Simulation summary

Formula, Symmetry, Method, DOS near EF (about ±0.2 eV) [states/eV per atom], Average vF [10⁵ m/s]
V2Ni, I4/mmm, HSE12s, 1.245, 2.814